First-principles data

## Pt₂NbTaS₆Se₂ (Cm)
r²SCAN+D3(BJ) results
ΔE_f: -0.7 eV per atom

## TaNbRu2 (Imma)
GGA-PBEsol results
ΔE_f: -0.3 eV per atom

## SnGeSSe (Pmn21)
r²SCAN results
remark: doubtful: it includes the strain energy of another functional's geometry
ΔE_f: -0.3 eV per atom

## Cd₃MgSe₄ (P-43m)
WC results
ΔE_f: -0.7 eV per atom

## MoZr₂TiN₄ (P3m1)
HSE results
remark: doubtful
ΔE_f: -1.1 eV per atom

## AlTaO4 (Cmmm)
GGA-PBEsol results
ΔE_f: -3.0 eV per atom

## NbTiY₂Ge₂ (P-4m2)
r²SCAN+D3(BJ) results
ΔE_f: -0.8 eV per atom

## Cu2AlBSe4 (I-4)
HSE results
remark: doubtful: it includes the strain energy of another functional's geometry
ΔE_f: -0.5 eV per atom

## Sr₄TeSe₃ (R-3m)
optB86b-vdW results
remark: doubtful: it includes the strain energy of another functional's geometry
ΔE_f: -2.1 eV per atom

## HfZrC2 (Pmmn)
TM results
remark: doubtful: it includes the strain energy of another functional's geometry
ΔE_f: -1.0 eV per atom

## MgSiPAs (I2₁2₁2₁)
BEEF-vdW results
ΔE_f: -0.4 eV per atom

## AlCo₂Sc (Fm-3m)
PET-OMat-S (machine-learned potential) results
ΔE_f: -0.5 eV per atom